Calculated properties

MoYB4 in Pbam, orthorhombic by r2SCAN+rVV10, without spin-orbit coupling, over all directions → me* 0.55 mₑ
Bi4GaIn3 in P-43m, cubic by r2SCAN+rVV10 → shear modulus 8 GPa, Young's modulus 21 GPa
ZnNiY2 in P2_1/m, monoclinic by r2SCAN+rVV10 → net magnetization 0.00 μB per atom
ZnHg3S4 in P-43m, cubic by HSE → calculated lowest direct bandgap 1.04 eV
InY4Li2Ge4 in C2/m, monoclinic, (311)-oriented surface by r²SCAN → surface energy per unit area 1.03 J/m²
Zn2CdS3 in Cc, monoclinic by Boltzmann equation in r2SCAN → Wigner coherence term as a fraction of the total lattice thermal conductivity at 300 K (r2SCAN, Boltzmann transport) 1.25 %, κL,max/κL,min at 300 K (r2SCAN, BTE) 1.14, lattice thermal conductivity along the least conductive direction at 300 K (BTE, r2SCAN) 9.83 W/m-K, mean relative phonon linewidth at 300 K (BTE, r2SCAN) 1.40 %, lattice thermal conductivity (κxx + κyy + κzz)/3 at 300 K in r2SCAN 10.5 W/m-K
MgSr2Ge2N2 in P2_1/m, monoclinic, (101)-oriented surface by r²SCAN → surface energy per unit area 0.81 J/m²
FeCo7 in Fm-3m by r²SCAN → bulk modulus 205 GPa
SrBe3O4 in P-62c by Boltzmann equation in r2SCAN → Wigner coherence term as a fraction of the total lattice thermal conductivity at 600 K (r2SCAN, Boltzmann transport) 14.83 %, κL,max/κL,min at 600 K (r2SCAN, BTE) 1.18, lattice thermal conductivity along the least conductive direction at 600 K (BTE, r2SCAN) 4.82 W/m-K, mean relative phonon linewidth at 600 K (BTE, r2SCAN) 3.74 %, lattice thermal conductivity (κxx + κyy + κzz)/3 at 600 K in r2SCAN 5.4 W/m-K
Bi2MgNb2O9 in I4/mmm by the Bethe-Salpeter equation (on r2SCAN's bands) → BSE-calculated electron–hole binding energy of the lowest-lying spin-singlet exciton 0.228 eV, energy of the first non-dark singlet exciton relative to the lowest singlet 228 meV
RhCoCaSi2 in I-4m2, tetragonal, spin-orbit: if heavy by r²SCAN → ρ(300 K) for 8 nm × 8 nm wire (r2SCAN, SOC-corrected where applicable) 22.2 μΩ·cm
TaFeGe in Pnma by r²SCAN → D_calc 11.79 g cm⁻³, energy above the lowest-energy combination of other phases -19 meV/atom, cohesive energy Ec 5.78 eV atom⁻¹, electronic density of states at the Fermi level N(EF) 0.44 per eV per atom
ZnMgTe2 in P-4m2, tetragonal by AMSET without the carriers' screening of phonons (r2SCAN's bands fitted to HSE06's, with spin-orbit coupling) → Fröhlich scattering fraction for electrons in the impurity-free crystal at 600 K 97 %, ratio of the maximum n-type power factor along the best axis to the worst-axis power factor at the same carrier concentration (AMSET, 600 K) 1.2, maximum n-type power factor along the best axis at 600 K (AMSET) 7.0 μW/(cm K²), AMSET n-type conductivity at 600 K for n = 10¹⁹ cm⁻³ 138 S/cm, AMSET-calculated mobility at 600 K for an electron concentration of 10¹⁹ cm⁻³ 86 cm²/Vs
CsAs2Te4 in P1, triclinic by r2SCAN+rVV10 → shear modulus 5 GPa, Young's modulus 13 GPa
Al2MgTe2S2 in R-3m, rhombohedral by r2SCAN+rVV10 → net magnetization 0.00 μB per atom
Y2Mg3Zn3 in R3m, (10-10) surface by r²SCAN → surface energy per unit area 1.24 J/m²
stannite GaZn2CuSe4 by a model fitted to full electron-phonon transport (PBEsol, on bands fitted to HSE06's) → optimized power factor S²σ for electron doping (directional mean, model calibrated on full matrix elements) 8.4 μW/(cm K²)
CrMn2SbO6 in R3, rhombohedral by HSE → calculated bandgap 3.12 eV
V4Ni2O9 in P1, triclinic by r2SCAN+U → calculated lowest direct bandgap 0.69 eV
AlRbS3 in Cc, monoclinic, (100)-oriented surface by r²SCAN → surface energy per unit area 0.17 J/m²
HgRb2AsI6 in Fm-3m, cubic, (221)-oriented surface by r2SCAN+rVV10 → surface energy per unit area 0.18 J/m²
PdLaSiH in P-6m2, hexagonal by r²SCAN → D_calc 6.79 g cm⁻³, energy above the lowest-energy combination of other phases 137 meV/atom, cohesive energy Ec 4.50 eV atom⁻¹, electronic density of states at the Fermi level N(EF) 0.49 per eV per atom
ZnCdMg2Se4 in I-42m, tetragonal by HSE → calculated lowest direct bandgap 2.67 eV
Tl2TiO3 in Pnma by HSE → formation energy -1.95 eV atom⁻¹